Simulation summary

[PET-OMAD-S (machine-learned potential)] ordered V2In0.5Al0.5C (space group P-6m2), (11-20) facet, 4.4 Å film: surface energy = 2.63 J/m²
[r²SCAN] Co2Ir3 (space group R-3m), (10-11) facet, 6.9 Å film: net moment = 0.97 μB per atom
[LDA] Sr2GeS4 (space group P21/m), Lu substituting for Sr (site 2 of 2), 1 in 8 (remark: doubtful: the moment doesn't fit the electron count, so bands are partly filled on this k-mesh): net spin moment of the cell = 0.836 μB, largest spin moment on one atom = 0.107 μB
[r²SCAN] AsOsZr (space group P31m), P-on-As substitution (P_As) (next to 6 Os and 3 Zr), 1 in 9: lattice constant a = 6.579 Å, lattice constant c = 3.936 Å, mean distance from the doped site to its 9 nearest neighbours = 2.556 Å, change in volume per atom = -0.881 %
[OFR2] ScNb2B6 (space group P-31m), neutral B vacancy, 54-atom cell: density of states within about 0.4 eV of the Fermi level = 0.197 states/eV per atom
[HSE] chalcopyrite ZnGeAs2 (space group I-42d), Si substituting for Ge, 1 in 10 (remark: doubtful: it includes the strain energy of another functional's geometry): substitution energy = -0.17 eV
[r²SCAN] FeHf4P (space group P4/mcc), As-on-P substitution (As_P), 1 in 4: density of states within about 0.4 eV of the Fermi level = 0.837 states/eV per atom
[GGA-PBEsol] NiSiTi (space group P-62m), neutral Si vacancy (V_Si) (next to 6 Ni and 3 Ti), 27-atom cell, from the pure elements: defect formation energy = 2.79 eV
[optB88-vdW] CGe7Si4Sn4 (space group P1), In-on-Si substitution (In_Si) (site 4 of 4), 1 in 8: substitution energy = 0.34 eV
[HSE] MgO3V (space group Cmcm), (110) facet, 9.3 Å film: electron affinity = 2.24 eV
[HSE] Cs4O4Rh (space group I4/m), (100) facet, 4.3 Å film (remark: not the ground state): net moment = 0.33 μB per atom
[r²SCAN] ordered Mg0.5Hg0.5Se0.75S0.25 (space group Pm): bulk modulus = 52 GPa
[HSE] AsCa2Rh3 (space group R-3m): density of states within about 0.4 eV of the Fermi level = 0.377 states/eV per atom
[PBEsol+D3(BJ)] ordered Hg0.25Zn0.75S0.75Te0.25 (space group Cm), neutral S vacancy (V_S) (site 3 of 3), 32-atom cell, from the pure elements (remark: doubtful: it includes the strain energy of another functional's geometry): defect formation energy = 3.65 eV
[optB88-vdW] Ca4AuBi3 (space group P4/mmm), Hg substituting for Au, 1 in 4 (remark: doubtful: it includes the strain energy of another functional's geometry): substitution energy = 0.53 eV
[GGA-PBEsol] BaLaZn2Si2 (space group P-3m1): lowest optical phonon at the zone centre (negative if imaginary) = 72.92 cm⁻¹
[GGA-PBEsol] CuIn2AsTe2 (space group F222) (remark: doubtful: it relaxed to a cell whose proportions differ from the given one's by over 8%): bulk modulus = 53 GPa
[GGA-PBEsol] PdSi3Sr (space group I4mm), Ge-on-Si substitution (Ge_Si) (5-fold site), 1 in 27: substitution energy = 0.05 eV
[TASK] CaIrSn (space group P4/nmm), (100) facet, 6.6 Å film: calculated band gap = 0.00 eV
[PBEsol+D3] BaSSe2 (space group P-42_1m), Rb-on-Ba substitution (Rb_Ba), 1 in 8 (remark: doubtful: it includes the strain energy of another functional's geometry): substitution energy = 2.61 eV
[r2SCAN+rVV10] Sr2PbSnO6 (space group P21/c), (010) surface, 11.8 Å film: surface energy = 1.39 J/m²
[MACE-MPA-0 (machine-learned potential)] CoNiP2Sr (space group I-4m2), (100) facet, 7.6 Å film: surface energy = 1.10 J/m²
[MACE-MPA-0 (machine-learned potential)] Cu5Ni2Pt (space group I4/mmm), (100) facet, 5.4 Å film: surface energy = 1.64 J/m²
[r²SCAN] BaH4P2O8 (space group Pccn): lattice constant a = 7.803 Å, lattice constant b = 10.31 Å, lattice constant c = 8.570 Å
[HSE] ZrCoGe (space group Pnma), (010) surface, 7.8 Å film: density of states within about 0.2 eV of the Fermi level = 0.497 states/eV per atom
[GGA-PBEsol] TiS (space group P-6m2), Al substituting for Ti, 1 in 18: density of states within about 0.4 eV of the Fermi level = 0.365 states/eV per atom
[r2SCAN+rVV10] Co12Mo2TaW (space group P-6m2), Re-on-Mo substitution (Re_Mo), 1 in 6 (remark: doubtful: it includes the strain energy of another functional's geometry): substitution energy = 0.11 eV
[r2SCAN+rVV10] TiTaCo2 (space group P4/mmm), neutral Co vacancy, 32-atom cell: density of states within about 0.4 eV of the Fermi level = 0.735 states/eV per atom
[HSE06+D3] Re2SeTe3 (space group P-1), sheet, 1 layer: ionization potential = 5.19 eV
[PET-OMat-S (machine-learned potential)] Hf2Ir3Ru3Sc3Zr (space group Imm2): transverse speed of sound in a polycrystal = 2.681 km/s, elastic Debye temperature = 346.1 K
[PET-OMAD-S (machine-learned potential)] AgPt4Zn5 (space group P4/mmm): elastic constant C44 = 69.86 GPa, Poisson's ratio (Hill average) = 0.339, longitudinal speed of sound in a polycrystal = 4.085 km/s, transverse speed of sound in a polycrystal = 2.018 km/s, elastic Debye temperature = 278.6 K
[r2SCAN-L] AgZn2AlS4 (space group I-42m): energy of formation = -0.91 eV per atom